Computed values

HSE06 predicts that the (101) facet of tetragonal KGaPo2 (I4/mcm) (5.5 Å film) has an ionization potential (IP) of 4.66 eV.
rev-vdW-DF2 gives Sb substituting for Se (site 6 of 7) in Ti2Pt2SSe7 (P3m1) (1 in 21) a density of states within about 0.4 eV of the Fermi energy of 0.342 states/eV per atom.
PBEsol gives monoclinic Ti6CoNi5 (C2/m) (remark: doubtful: the cell and its end members may not have kept one structure) a TiCo–TiNi mixing energy (Immm endmembers as reference) of 3.621 meV per atom.
r2SCAN gives Heusler DyPd2In a net magnetic moment μ of 1.24 μB/atom.